AuBi2CuSr4 (space group P4/mmm); DFT-r2SCAN; elastic tensor component C33: 77.58 GPa; elastic tensor component C44: 16.71 GPa; isotropic Poisson ratio (VRH): 0.255; polycrystalline longitudinal sound velocity: 3.111 km/s; transverse elastic wave velocity in the polycrystal: 1.785 km/s; Debye temperature derived from elastic moduli: 187.0 K
BaAu2 (space group P6/mmm), on the lattice of BaGe2; SOGGA11; elastic tensor component C33: 45.75 GPa; elastic tensor component C44: 10.71 GPa; isotropic Poisson ratio (VRH): 0.435
Ca5Pt2Sn (space group I4/mcm), lattice fixed to that of Sr5Pt2Sn; DFT-PBEsol; elastic tensor component C33: 31.60 GPa; elastic tensor component C44: 13.90 GPa; isotropic Poisson ratio (VRH): 0.217; polycrystalline longitudinal sound velocity: 2.815 km/s; transverse elastic wave velocity in the polycrystal: 1.693 km/s; Debye temperature derived from elastic moduli: 176.6 K
Pd2S3 (space group R-3m); rVV10; elastic tensor component C33: 88.66 GPa; elastic tensor component C44: 35.88 GPa; isotropic Poisson ratio (VRH): 0.319